Calculated properties

At the HSE level, Al₅N₃As₂ (C2) shows a calculated band gap of 1.74 eV.